Computed values

monoclinic Br2Cs4FH (space group P2/m, no. 10)
functional: r2SCAN+D3(BJ)
remark: doubtful: it includes the strain energy of another functional's geometry
formation energy from the elements: -1.86 eV atom⁻¹

tetragonal Nb5Ru (space group P4/mmm, no. 123)
functional: HSE06
bulk modulus B: 205 GPa

orthorhombic GaNb (space group Cmcm, no. 63), -1% biaxial strain in the (010) plane
functional: HSEsol
remark: without LO-TO splitting
top zone-centre optical mode: 321 cm^-1

Li2Cu2TiS4 (space group I-42m)
functional: HSE06
calculated bandgap energy: 2.75 eV

hexagonal CuNi2Ru (space group P-6m2, no. 187), -1.5% uniaxial strain along [1-100]
functional: HISS
density of states N(E) averaged over approximately E_F ± 0.2 eV: 0.574 states/eV per atom
Fermi velocity averaged over the Fermi surface: 5.441 10⁵ m/s

rhombohedral CsSe2Y (space group R3m, no. 160), on the lattice of CsScSe2
functional: HSE06
calculated bandgap energy: 2.50 eV

triclinic TaTi5 (space group P-1, no. 2)
functional: EAM (force field)
arithmetic mean of the Voigt and Reuss shear moduli: 34.63 GPa
Young's modulus (Voigt–Reuss–Hill average): 94.73 GPa
ν (Hill average): 0.368
longitudinal sound velocity v_l (polycrystalline): 5.042 km/s
transverse elastic wave velocity in the polycrystal: 2.306 km/s
θ_D from the mean sound velocity: 296.0 K

KAgCdSeS (space group P-1)
functional: HSE06
calculated E_g^dir: 3.112 eV